r²SCAN predicts that In_Ag in orthorhombic Ti3AgCu4 (space group No. 25) (sublattice concentration 1/4) has a density of states within about 0.4 eV of the Fermi level of 0.761 states/eV per atom.
r²SCAN predicts that neutral V_La (next to 4 Br and 2 Cl) in monoclinic La4Br5Cl (space group No. 12) (30 atoms per supercell) has a density of states within about 0.4 eV of the Fermi level of 0.416 states/eV per atom.
rVV10 gives neutral V_S (site 1 of 3) in monoclinic PdNb2S6 (space group No. 12) (27 atoms per supercell) a density of states within about 0.4 eV of the Fermi level of 0.313 states/eV per atom.
r2SCAN+SOC gives tetragonal Ca2Pd4CuAs3 (space group No. 115) a density of states within about 0.4 eV of the Fermi level of 0.464 states/eV per atom.